Simulation summary

According to RPBE//rev-vdW-DF2, C2 on the Al-precovered (14.3 atoms nm⁻²), Al/Co-terminated CoAl(110) surface (surface cell area 0.91 nm²) (remark: the same calculation in rev-vdW-DF2 missed its lab check on clean surfaces; an adsorbed state may be short-lived; the program warned about an electronic state) has a change in adsorption energy relative to the clean surface (positive = weaker binding) of 0.25 eV.
According to RPBE//rev-vdW-DF2, AlH3(N(CH3)3) adsorbed on Al-terminated RuAl(100) precovered with 2.5 Me-amd per nm² (1.61 nm² cell, Me-amd: N,N'-dimethylacetamidinate) (remark: the same calculation in rev-vdW-DF2 missed its lab check on clean surfaces; the clean surface's cell may differ in width) has a change in adsorption energy relative to the clean surface (positive = weaker binding) of 1.36 eV.
At the r2SCAN+rVV10//rev-vdW-DF2 level, SiH3 on EtCp-covered Co/Si-terminated CoSi(100) (1.9 EtCp per nm²) (surface cell area 1.56 nm²) (remark: the same calculation in rev-vdW-DF2 missed its lab check on clean surfaces; the slab's lower magnetic state isn't used; the clean surface's cell may differ in width) shows a change in adsorption energy relative to the clean surface (positive = weaker binding) of -0.07 eV.
According to rev-vdW-DF2, HCHO adsorbed on (0001)-oriented ruthenium after prior adsorption of 1.9 C₅H₅ groups per nm² (surface cell area 1.59 nm²) (remark: this method missed its lab check on clean surfaces; the clean surface's cell may differ in width) has a change in adsorption energy relative to the clean surface (positive = weaker binding) of -0.03 eV.
At the rev-vdW-DF2 level, TaI5 on Si-terminated TaSi2(10-12) with a preadsorbed N(CH3)2 density of 3.9 × 10¹⁴ cm⁻² (surface cell area 1.53 nm²) (remark: this method missed its lab check on clean surfaces; an adsorbed state may be short-lived; it may split as it lands; it binds differently on the clean surface) shows a change in adsorption energy relative to the clean surface (positive = weaker binding) of 1.98 eV.
At the rev-vdW-DF2 level, HCHO adsorbed on (111)-oriented iridium after prior adsorption of 1.9 C₅H₅ groups per nm² (surface cell area 1.61 nm²) (remark: this method missed its lab check on clean surfaces; an adsorbed state may be short-lived; the layer has a lower arrangement that the search missed; the clean surface's cell may differ in width) shows a change in adsorption energy relative to the clean surface (positive = weaker binding) of 0.04 eV.
According to r2SCAN+rVV10//rev-vdW-DF2, BH2 on (CH3)3CN-precovered Mo(321) (3.0 (CH3)3CN/nm²) (surface cell area 1.67 nm²) (remark: the same calculation in rev-vdW-DF2 missed its lab check on clean surfaces; the layer rearranges into a lower form than its reference; the search may have missed a lower arrangement of the layer; the clean surface's cell may differ in width) has a change in adsorption energy relative to the clean surface (positive = weaker binding) of -0.20 eV.
According to RPBE//rev-vdW-DF2, SiHCl3 adsorbed on Si-terminated CoSi2(111) precovered with 5.4 Co per nm² (surface cell area 1.12 nm²) (remark: the same calculation in rev-vdW-DF2 missed its lab check on clean surfaces; it may split as it lands; it binds differently on the clean surface) has a change in adsorption energy relative to the clean surface (positive = weaker binding) of -0.05 eV.
According to rev-vdW-DF2, SiH3N(CH3)2 on Ni/Si-terminated NiSi(111) with 1.9 Me-amd nm⁻² preadsorbed (1.54 nm² cell, Me-amd: N,N'-dimethylacetamidinate) (remark: this method missed its lab check on clean surfaces; the layer rearranges into a higher form than its reference, and a lower one may exist; an adsorbed state may be short-lived; it may split as it lands; the search may have missed a lower arrangement of the layer; the clean surface's cell may differ in width; it binds differently on the clean surface) has a change in adsorption energy relative to the clean surface (positive = weaker binding) of 0.23 eV.
According to optB88-vdW//rev-vdW-DF2, CH3CHOH adsorbed on (111)-oriented rhodium after prior adsorption of 1.9 C₅H₅ groups per nm² (surface cell area 1.57 nm²) (remark: the same calculation in rev-vdW-DF2 missed its lab check on clean surfaces; the clean surface's cell may differ in width) has a change in adsorption energy relative to the clean surface (positive = weaker binding) of 0.09 eV.
According to optB88-vdW//rev-vdW-DF2, SiHI2 on Si-terminated Mo3Si(110) with a preadsorbed CO density of 3.0 × 10¹⁴ cm⁻² (surface cell area 1.35 nm²) (remark: the same calculation in rev-vdW-DF2 missed its lab check on clean surfaces; an adsorbed state may be short-lived) has a change in adsorption energy relative to the clean surface (positive = weaker binding) of -0.04 eV.
At the r2SCAN+rVV10//rev-vdW-DF2 level, MoO2Br2 adsorbed on Si-terminated tetragonal MoSi2(112) precovered with 5.6 I per nm² (1.24 nm² cell) (remark: the same calculation in rev-vdW-DF2 missed its lab check on clean surfaces; the surface itself rearranges; the layer rearranges into a higher form than its reference, and a lower one may exist; an adsorbed state may be short-lived; the search may have missed a lower arrangement of the layer) shows a change in adsorption energy relative to the clean surface (positive = weaker binding) of 0.64 eV.
According to optB88-vdW//rev-vdW-DF2, SiH3SiHSiH3 on PF3-precovered (2.9 nm⁻²) Ni-terminated δ-Ni2Si(100), b<a<c (surface cell area 1.05 nm²) (remark: the same calculation in rev-vdW-DF2 missed its lab check on clean surfaces; the layer rearranges into a higher form than its reference, and a lower one may exist; an adsorbate has partly split; a bond is so stretched that an adsorbate may be little more than its pieces; an adsorbed state may be short-lived) has a change in adsorption energy relative to the clean surface (positive = weaker binding) of 0.70 eV.
At the r2SCAN+rVV10//rev-vdW-DF2 level, Si2H6 adsorbed on Si-terminated MnP-type RhSi(011) (axes b < a < c) precovered with 4.4 CH2CHCH2 per nm² (surface cell area 1.58 nm²) (remark: the same calculation in rev-vdW-DF2 missed its lab check on clean surfaces; an adsorbed state may be short-lived; it binds differently on the clean surface) shows a change in adsorption energy relative to the clean surface (positive = weaker binding) of 0.68 eV.
According to RPBE//rev-vdW-DF2, SiH3CH3 adsorbed on Si-terminated PtSi(011) (axes b < a < c) precovered with 5.1 F per nm² (1.58 nm² cell) (remark: the same calculation in rev-vdW-DF2 missed its lab check on clean surfaces; it may split as it lands; it binds differently on the clean surface) has a change in adsorption energy relative to the clean surface (positive = weaker binding) of 0.15 eV.
According to optB88-vdW//rev-vdW-DF2, NbF5 adsorbed on Si-terminated NbSi2(10-12) precovered with 13.7 F per nm² (surface cell area 1.53 nm²) (remark: the same calculation in rev-vdW-DF2 missed its lab check on clean surfaces; the surface itself rearranges; an adsorbed state may be short-lived; it may split as it lands; a ligand has nearly left the adsorbed molecule; may include a further rebuilding of the surface; it binds differently on the clean surface) has a change in adsorption energy relative to the clean surface (positive = weaker binding) of 0.16 eV.
According to r2SCAN+rVV10//rev-vdW-DF2, Sc(Me-amd)Cp2 adsorbed on Al/Sc-terminated Al3Sc(111) precovered with 10.3 Sc per nm² (2.03 nm² cell, Me-amd: N,N'-dimethylacetamidinate) (remark: the same calculation in rev-vdW-DF2 missed its lab check on clean surfaces; may include the slab's own magnetism; the program warned about an electronic state; an adsorbate's ring lies on the surface, and has nearly left its metal; an adsorbed state may be short-lived; it may split as it lands; it binds differently on the clean surface) has a change in adsorption energy relative to the clean surface (positive = weaker binding) of -2.87 eV.
According to RPBE//rev-vdW-DF2, IrCl(CO)3 adsorbed on Al/Ir-terminated IrAl(110) precovered with 3.9 Al per nm² (1.02 nm² cell) (remark: the same calculation in rev-vdW-DF2 missed its lab check on clean surfaces; an adsorbed state may be short-lived; it may split as it lands; the clean surface was searched harder than the layer) has a change in adsorption energy relative to the clean surface (positive = weaker binding) of -0.69 eV.
At the RPBE//rev-vdW-DF2 level, SiH3CH3 adsorbed on Si-terminated C54-TiSi2(111) precovered with 17.6 Ti per nm² (1.36 nm² cell) (remark: the same calculation in rev-vdW-DF2 missed its lab check on clean surfaces; the program warned about an electronic state; an adsorbed state may be short-lived; it may split as it lands; it binds differently on the clean surface) shows a change in adsorption energy relative to the clean surface (positive = weaker binding) of -1.59 eV.
At the optB88-vdW//rev-vdW-DF2 level, Al(N(CH3)2)3 adsorbed on Al/Ni-terminated NiAl(110) precovered with 3.0 (Cp) per nm² (1.64 nm² cell) (remark: the same calculation in rev-vdW-DF2 missed its lab check on clean surfaces; it binds differently on the clean surface) shows a change in adsorption energy relative to the clean surface (positive = weaker binding) of 1.62 eV.